We ran HSE06@PBE on a sheet of SnSe (-2% biaxial strain in its plane) and found that its electron affinity (EA) is 3.3 eV.
When a 2D sheet of WMoO4 is calculated with PBEsol, the electron affinity (EA) is 5.4 eV.
We ran HSE06@PBE on a sheet of MoSSe (remark: doubtful) and found that its electron affinity (EA) is 4.1 eV.
When a 2D sheet of molybdenum ditelluride (+0.5% equibiaxial in-plane strain) is calculated with LDA, the electron affinity (EA) is 4.0 eV.
We ran PBE+rVV10L on a 2D sheet of In5GaSe6 (+1% equibiaxial in-plane strain) (remark: doubtful) and found that its electron affinity (EA) is 4.4 eV.
We ran RPBE on a 2D sheet of gallium(II) sulfide (uniaxial ΔL/L_0 = -0.5% along the in-plane direction orthogonal to a shortest lattice vector) and found that its electron affinity (EA) is 3.6 eV.
When a 2D sheet of indium(I) iodide (+1.6% equibiaxial in-plane strain) is calculated with PBEsol, the electron affinity (EA) is 2.9 eV.
We ran optB88-vdW on a 2D sheet of lead selenide and found that its electron affinity (EA) is 3.3 eV.